Calculated properties

In (100) surface (I4/mmm, #139), 13.4 Å thick layer
functional: DFT (r2SCAN)
density of states within about 0.2 eV of the Fermi level: 0.512 states/eV per atom